DFT results

compound & space group & system & theory & remark & result \\
\hline
amorphous indium-gallium oxide (1:1 In:Ga) & - & O atom (bonded to 3 In and 1 Ga; 3.37 Å from the defect) at interstitial H (charge +1; as a hydroxyl; nearest metals Ga at 2.4 Å, Ga at 2.5 Å, In at 2.5 Å, In at 2.6 Å and Ga at 3.1 Å) & HSE06 on r2SCAN geometries & such values missed their lab check; a learned potential made the glass & ¹⁷O quadrupolar coupling constant C_Q -3.15 MHz \\
gas-phase dissociation BCl(NEtMe) → BCl + NEtMe & - & - & ωB97M-V//ωB97X-D3(BJ) & not checked against measurements & bond dissociation energy at 0 K 3.52 eV \\
diamond (C) & - & W substitutional (W_C), charge q = 0, 2S = 2 & PBEsol (partly with r2SCAN force constants) + T-matrix & not checked against measurements; leaves out scattering by the defect's spin or reorientation; from a small supercell, whose images affect the defect strongly & resonant frequency of phonon–defect scattering 4.1 THz \\
non-crystalline InGaZnO₄ formed by cooling at 3 kelvin per picosecond & - & nearest metal to an H on metal at interstitial H (charge -1) & HSE06 ΔSCF on r2SCAN geometries & not checked against measurements; a learned potential made the glass; without the cell's charged background, about 0.2 eV higher per unit of positive charge; most sites include a lasting rearrangement of the glass; most sites probably have a lower form & Zn 2p core-level binding energy shift relative to the Zn average in the defect-free film, averaged over the 10 sites bonded to 3 O and 1 H -0.04 eV; Zn 2p core-level binding energy shift relative to the Zn average in the defect-free film, averaged over the 5 sites bonded to 4 O and 1 H -0.14 eV \\
Ru(0001) (clean surface) & - & reaction C2F3O2* → C2F3O* + O* at a full inhibitor layer of CF3COOH (bound by CF3COOH → C2O2F3* + ½ H2; 6.3 per nm²), in-plane cell area 1.57 nm² & rev-vdW-DF2//r2SCAN+rVV10 & r2SCAN+rVV10 missed its lab check on layers' densities and losses & E_a 1.27 eV \\
gas-phase DEA reaction LaFCl₂ + e⁻ → LaCl₂⁻ + F & - & - & B2GP-PLYP-D3(BJ)//ωB97X-D3(BJ) & not checked against measurements & thermodynamic threshold (T = 0 K) 5.40 eV \\
oxygen vacancy in amorphous indium–gallium–zinc oxide (In:Ga:Zn atomic ratio 5:1:6) & - & model 5 (162 atoms/cell) & DD-PBE0 & a learned potential made the glass; not checked against measurements & E_CBM − ε(+2/0), each charge state in its own ground-state site -0.01 eV \\
aqueous complexation reaction [Ge(OH)₆]²⁻ + H₄SiO₄ = [Ge(H₂SiO₄)(OH)₄]²⁻ + 2 H₂O & - & ligand, in any protonation state: silicate & r2SCAN-D4/SMD//B3LYP-D4 with no outer waters & not checked against measurements, and ωB97M-V/SMD's mean absolute error on binding constants is 8.1 log units & common logarithm of the reaction equilibrium constant at 25 °C 6.3 \\
polar Pca2₁ ZrO₂ containing Ni on 6.25% of cation sites together with compensating O-site vacancies on 3.12% of O sites & - & 0 GPa, Zr₃₀Ni₂O₆₂ quasirandom supercell, single configuration, single domain, 1-axis on the long axis, 3-axis on the polarization vector as defined from cubic fluorite & DFT (LDA) & not checked against measurements; the gap is narrow, which makes responses unsure & elastic tensor component C44 65 GPa; elastic tensor component C55 67 GPa; elastic tensor component C66 89 GPa \\
AlN(0001) with a mixed 3:1 NH₂:NH₃ termination, one group on every top Al atom & - & reaction Ru(tmm)(CO)3 → Ru(tmm)(CO)2* + CO (Ru(tmm)(CO)3 = tricarbonyl(trimethylenemethane)ruthenium), in-plane cell area 1.00 nm², pressure of the gas 10 Pa & transition-state theory on ωB97M-V//r2SCAN+rVV10 & r2SCAN+rVV10 missed its lab check on sticking probabilities; the polar slab has an unscreened field; the saddle may be that of another motion & Arrhenius E_a of the reaction from the adsorbed state at 250 °C 2.02 eV; log10(k/s⁻¹) from the adsorbed state at 250 °C -6.2; common logarithm of the rate coefficient for the reverse process (per second) at 250 °C 0.0; decadic logarithm of the reaction probability per incident molecule at 250 °C -18.9 \\
MeCHO adsorbed on bare θ-TaN(0001), ending in Ta & - & molecular adsorption, coverage 1.12 nm⁻² & vdW-DF2 & the same calculation in r2SCAN+rVV10 missed its lab check; the surface is metastable, as it has a lower form & adsorption energy E_ads (negative = exothermic) -2.28 eV \\
GaMe3 adsorbed on fluorinated β-Ga2O3(010), with 2.9 terminal F and 8.7 bridging F per nm² & - & molecular adsorption, coverage 0.73 nm⁻² & rev-vdW-DF2//r2SCAN+rVV10 & not checked against measurements; partly dissociated, with a bond stretched by over 18%; the surface is metastable, as it has a lower form; at best metastable, as a reacted form is lower in r2SCAN+rVV10 & adsorption energy E_ads (negative = exothermic) -1.13 eV \\
gas-phase dissociative ionization e⁻ + GeH3(OtBu) → GeH2(OtBu) + H⁺ + 2 e⁻ & - & - & r2SCAN-D4//ωB97X-D3(BJ) & not checked against measurements & thermodynamic threshold (T = 0 K) 16.95 eV \\
gas-phase ligand exchange Ru(C2H5)Cp(CO)2 + AlH(CH3)2 → RuHCp(CO)2 + Al(C2H5)(CH3)2 & - & - & ωB97X-D3(BJ) & - & reacting Ru-C bond length in reactant 1 2.13 angstrom; Mayer bond order of the first reactant's reacting ruthenium–carbon bond 0.91; Hirshfeld charge q_Ru in reactant 1 0.33 e; separation between the Al and H atoms of the second reactant's reacting bond 1.59 angstrom; Mayer's bond order for the reacting aluminum-hydrogen bond in the second-listed reactant 0.94; Hirshfeld charge of the aluminum atom in the second reactant 0.55 e \\
solution-phase equilibrium [InCl₂(H₂O)₄]⁺ ⇄ [InCl₂(OH)(H₂O)₃] + H⁺ (solvent: water) & - & - & r2SCAN-D4/SMD//B3LYP-D4 with no outer waters and a literature proton hydration energy & the same calculation in ωB97M-V/SMD missed its lab check; the method's mean absolute error on like measurements is 4.0 log units & acid dissociation constant (pKa) at 25 °C 4.5 \\
B-Ta₂O₅ & C2/c, #15 & Fe interstitial defect (Feᵢ) & DD-RSH-CAM & a lower state may be missing; this method missed its lab check on levels & no-phonon line energy for hole trapping by the defect in charge state +2 3.67 eV; d_FC (hole capture, initial charge state +2) 1.23 eV; average phonon energy ⟨ħω⟩ for hole trapping at a defect of charge +2 69 meV; lower bound on the HR factor for hole capture at charge +2 17.8; classical barrier for nonradiative hole capture in charge state +2 1.22 eV; vertical emission energy for radiative hole capture by the +2 state 2.44 eV \\
TaN-capped hcp Ru(101̄0) with a thin, melt-quenched cap & - & overlayer of 43 atoms/nm², averaged over 2 samples, substrate cut with a first interlayer spacing of 0.78 Å, surface cell area 92 Å² & DFT-r2SCAN & not checked against measurements; a learned potential made the layer & share of surface-reflected electrons that conserve k∥ 0.45; proportion of electrons scattered into another band on reflection 0.57 \\
polar Pca2₁ Hf₀.₅Zr₀.₅O₂ containing Ca on 3.12% of cation sites together with compensating O-site vacancies on 1.56% of O sites & - & (111) film, equibiaxial strain 0%, one SQS realization, cell contents Zr₁₆Hf₁₅CaO₆₃ & r2SCAN+rVV10 & - & average effective coordination number of O 3.4; average bond length of O 2.137 angstrom \\
Ni/Si-terminated NiSi(111) with adsorbed HCN & - & - & RPBE//rev-vdW-DF2 & the same calculation in rev-vdW-DF2 missed its lab check on binding energies & G_ads (harmonic), 10 Pa, 200 °C -0.03 eV; G_ads (harmonic), 10 Pa, 300 °C 0.24 eV; G_ads (harmonic), 10 Pa, 400 °C 0.51 eV \\
monoclinic (P21/c) ZrO2 with La on 6.25% of the cation sites, compensating vacancies on 1.56% of the O sites and uncompensated vacancies on 3.12% of the O sites & - & stress-free, one quasi-random Zr30La2O61 cell & DFT (LDA) & not checked against measurements & smallest pseudocubic lattice constant 5.090 angstrom; intermediate pseudocubic lattice constant 5.214 angstrom; pseudocubic long-axis length 5.229 angstrom \\
a-SiO₂ functionalized with OH at 4.1 groups/nm² & - & C atom (in C5H13O2Si; bonded to 2 H, C and Si) of the adsorbed product of the step O-H* + Si(nPr)(OMe)3 → O-Si(nPr)(OMe)2* + MeOH, adsorbed at a surface density of 0.69 × 10¹⁴ per cm² & PBEsol ΔSCF on r2SCAN+rVV10 geometries & not checked against measurements; one small patch, and a learned potential made the glass; the surface is metastable, as it has a lower form; the product may have lower forms & core-level C 1s binding-energy shift (relative to C bonded to 2 H, C and Si in gaseous Si(nPr)(OMe)3) 0.54 eV \\
amorphous Al₂O₃ with 7.2 OH per 100 Å² of surface & - & reaction Ru(chd)(CO)3 → Ru(chd)(CO)2* + CO (Ru(chd)(CO)3 = tricarbonyl(1,3-cyclohexadiene)ruthenium), in-plane cell area 1.11 nm², pressure of the gas 10 Pa & transition-state theory on r2SCAN+rVV10 & this method missed its lab check on sticking probabilities; one patch of a glass that a learned potential made; other bonds change too; the slab has a lower form & log10 of the net turnover frequency in s⁻¹ at 150 °C, neglecting competing reactions -8.5; log10 of the net turnover frequency in s⁻¹ at 250 °C, neglecting competing reactions -7.1; log10 of the net turnover frequency in s⁻¹ at 350 °C, neglecting competing reactions -6.1; log10 of the net turnover frequency in s⁻¹ at 450 °C, neglecting competing reactions -5.3 \\
amorphous indium-zinc oxide (2:1 In:Zn) & - & O atom (bonded to 3 In; 1.89 Å from the defect) at an O vacancy (charge +2; the missing O was bonded to 4 In; nearest metals In at 2.0 Å, In at 2.1 Å, In at 2.3 Å, In at 2.6 Å and In at 3.4 Å) & HSE06 on r2SCAN geometries & such values missed their lab check; a learned potential made the glass & ¹⁷O quadrupolar coupling constant C_Q 5.74 MHz \\
the gas-phase ion-pair formation e⁻ + TiCp(OH)3 → TiCp(OH)2⁺ + OH⁻ + e⁻ & - & - & PBE0-D3(BJ)//ωB97X-D3(BJ) & not checked against measurements & thermodynamic threshold (T = 0 K) 9.02 eV \\